Crystal	Symmetry	System	Functional	Remark	Result
cubic NiSi<sub>2</sub>	Fm-3m	Ni-site W (WNi)	r²SCAN	not checked against measurements; the real crystal may never be dilute in its defects; may not be converged with the cell's size	formation energy relative to the most stable W site in the extreme Ni-rich limit, where a native defect has zero formation energy 0.00 eV; formation energy relative to the most stable W site in the extreme Si-rich limit, where a native defect has zero formation energy 0.00 eV; formation energy above that of the most favorable W site, for chemical potentials at the middle of their allowed range 0.00 eV
orthorhombic ZrSi<sub>2</sub>	Cmcm	Si-site W (WSi), Si 4c site with nearest-neighbor Si at 2.60 Å	GGA-PBEsol	not checked against measurements	formation energy relative to the most stable W site in the extreme Zr-rich limit, where a native defect has zero formation energy 0.51 eV; formation energy relative to the most stable W site in the extreme Si-rich limit, where a native defect has zero formation energy 4.64 eV; formation energy above that of the most favorable W site, for chemical potentials at the middle of their allowed range 1.91 eV
orthorhombic RhSi	Pnma	Rh-site W (WRh)	r²SCAN	not checked against measurements	formation energy relative to the most stable W site in the extreme Rh-rich limit, where a native defect has zero formation energy 2.39 eV; formation energy relative to the most stable W site in the extreme Si-rich limit, where a native defect has zero formation energy 0.00 eV; formation energy above that of the most favorable W site, for chemical potentials at the middle of their allowed range 0.00 eV
orthorhombic Ni<sub>2</sub>Si	Pnma	Ni-site W (WNi), Ni (4c), 1NN: Si, 2.29 Å	GGA-PBEsol	not checked against measurements	formation energy relative to the most stable W site in the extreme Ni-rich limit, where a native defect has zero formation energy 0.85 eV; formation energy relative to the most stable W site in the extreme Si-rich limit, where a native defect has zero formation energy 0.50 eV; formation energy above that of the most favorable W site, for chemical potentials at the middle of their allowed range 0.50 eV
cubic AlNi	Pm-3m	Al-site W (WAl)	r²SCAN	not checked against measurements	formation energy relative to the most stable W site in the extreme Ni-rich limit, where a native defect has zero formation energy 0.00 eV; formation energy relative to the most stable W site in the extreme Al-rich limit, where a native defect has zero formation energy 0.57 eV; formation energy above that of the most favorable W site, for chemical potentials at the middle of their allowed range 0.00 eV
orthorhombic PtSi	Pnma	Pt-site W (WPt)	RPBE	not checked against measurements; the crystal distorts easily, so it may depend on the cell	formation energy relative to the most stable W site in the extreme Pt-rich limit, where a native defect has zero formation energy 0.00 eV; formation energy relative to the most stable W site in the extreme Si-rich limit, where a native defect has zero formation energy 0.00 eV; formation energy above that of the most favorable W site, for chemical potentials at the middle of their allowed range 0.00 eV
tetragonal NbAl<sub>3</sub>	I4/mmm	Al-site W (WAl), Al on 2b sites, Al3Ti prototype (D0_22)	GGA-PBEsol	not checked against measurements; it's magnetic in only some functionals	formation energy relative to the most stable W site in the extreme Al-rich limit, where a native defect has zero formation energy 4.00 eV; formation energy relative to the most stable W site in the extreme Nb-rich limit, where a native defect has zero formation energy 0.00 eV; formation energy above that of the most favorable W site, for chemical potentials at the middle of their allowed range 1.96 eV
hexagonal NbSi<sub>2</sub>	P6<sub>2</sub>22	Si-site W (WSi)	GGA-PBEsol	not checked against measurements	formation energy relative to the most stable W site in the extreme Nb-rich limit, where a native defect has zero formation energy 0.00 eV; formation energy relative to the most stable W site in the extreme Si-rich limit, where a native defect has zero formation energy 6.33 eV; formation energy above that of the most favorable W site, for chemical potentials at the middle of their allowed range 3.06 eV
tetragonal ZrAl<sub>3</sub>	I4/mmm	Al-site W (WAl), Al site, Wyckoff position 4d, Al3Zr-type (D0_23)	GGA-PBEsol	not checked against measurements	formation energy relative to the most stable W site in the extreme Al-rich limit, where a native defect has zero formation energy 2.43 eV; formation energy relative to the most stable W site in the extreme Zr-rich limit, where a native defect has zero formation energy 0.07 eV; formation energy above that of the most favorable W site, for chemical potentials at the middle of their allowed range 0.70 eV
monoclinic AlCu	C2/m	Al-site W (WAl), Al(4i) site with d<sub>NN</sub> = 2.43 Å (to Cu), cell angle β = 125°	GGA-PBEsol	not checked against measurements	formation energy relative to the most stable W site in the extreme Cu-rich limit, where a native defect has zero formation energy 0.82 eV; formation energy relative to the most stable W site in the extreme Al-rich limit, where a native defect has zero formation energy 1.75 eV; formation energy above that of the most favorable W site, for chemical potentials at the middle of their allowed range 1.28 eV
trigonal Al<sub>3</sub>Ni<sub>2</sub>	P-3m1	W interstitial defect (W<sub>i</sub>)	RPBE	not checked against measurements	formation energy relative to the most stable W site in the extreme Ni-rich limit, where a native defect has zero formation energy 0.00 eV; formation energy relative to the most stable W site in the extreme Al-rich limit, where a native defect has zero formation energy 0.00 eV; formation energy above that of the most favorable W site, for chemical potentials at the middle of their allowed range 0.00 eV
cubic CoSi<sub>2</sub>	Fm-3m	off-center W_Co	GGA-PBEsol	not checked against measurements	formation energy relative to the most stable W site in the extreme Co-rich limit, where a native defect has zero formation energy 1.66 eV; formation energy relative to the most stable W site in the extreme Si-rich limit, where a native defect has zero formation energy 0.80 eV; formation energy above that of the most favorable W site, for chemical potentials at the middle of their allowed range 1.23 eV